DFT results

With PBE+D3(BJ), we obtain for ZrSeTe in P6̄m2, #187 a lattice constant a of 3.748 Å, a lattice constant c of 13.15 Å, a density of 6.179 g/cm³, a mean distance to the nearest neighbour of 2.806 Å, a shortest distance from Se to its first shell of neighbours of 2.727 Å and a longest distance from Se to its first shell of neighbours of 2.727 Å. Calculations on KZnLaH₆ in P3m1, #156 ([0001], [11̄00] shear strain component = +4.5%) with GGA-PBEsol yield an energy relative to the unstrained cell of 2.537 meV/atom and a shear stress of 1.632 GPa.